Calculated properties

optPBE-vdW gives COTe (R3m) (remark: without LO-TO splitting) a top optical phonon of 1901 cm⁻¹. PBEsol predicts that BeMgGeTe4 (I-4) (remark: without LO-TO splitting) has a top optical phonon of 450 cm⁻¹.